Calculated properties

monoclinic Si8CGe7 (C2, monoclinic), biaxially strained by +1.5% in the (001) plane
functional: r²SCAN
maximum first-shell bond length around silicon: 2.434 Å